We ran vdW-DF2 on SrGa6 (Pm-3m) and found that its volume is 34.3 Å³/atom.
When KBa2O6I (Fm-3m) is calculated with LDA, the volume is 15.4 Å³/atom.
When Ge2ZrSnO6 (Pm) is calculated with MACE-MPA-0 (machine-learned potential), the volume is 14.7 Å³/atom.
We ran r²SCAN on Ta5Sn (Cmmm) and found that its volume is 18.5 Å³/atom.